Fe-Ir-Ni-Pd compound FeIr4Ni2Pd (Pm)
functional: SevenNet-0 (machine-learned potential)
average volume per atom: 13.4 Å³ per atom

Ni-Cu-Zn compound NiCu6Zn (P4/mmm), (001) plane strained biaxially by +1.5%
functional: optPBE-vdW
average volume per atom: 12.3 Å³ per atom

Cu-Co-Pt-Ni compound Cu3CoPt2Ni2 (Pmmm)
functional: PBEsol
average volume per atom: 12.0 Å³ per atom

La-Rh-Pt-Sn compound La2RhPt3Sn4 (P-4m2), under 4 GPa
functional: PBEsol
average volume per atom: 21.3 Å³ per atom

C4H11NO2Te (Pmn21), under 3 GPa
functional: rVV10
average volume per atom: 7.9 Å³ per atom

KNa2Au3AsP (Cm), ordered R3m structure
functional: PET-OMat-S (machine-learned potential)
average volume per atom: 24.5 Å³ per atom

Rb2Sn2PBi (P3m1)
functional: PBEsol+D3(BJ)
average volume per atom: 33.2 Å³ per atom

Zr5NbC5 (zirconium niobium carbide) (C2/m), uniaxial strain ε = +1.5% along [001]
functional: HSEsol
average volume per atom: 13.5 Å³ per atom

SrMg2Ir4Si4 (I-42m), -3% uniaxial strain along [100]
functional: PBEsol
average volume per atom: 17.5 Å³ per atom

Co3InSn2 (P4mm)
functional: rev-vdW-DF2
average volume per atom: 16.9 Å³ per atom

L12 titanium trialuminide
functional: PET-MAD-S 1.6 (machine-learned potential)
average volume per atom: 15.5 Å³ per atom

HfZrPdS6 (hafnium zirconium palladium sulfide) (P1), (010) plane strained biaxially by +2%
functional: rev-vdW-DF2
remark: doubtful: it relaxed to a cell whose proportions differ from the given one's by over 8%
average volume per atom: 19.7 Å³ per atom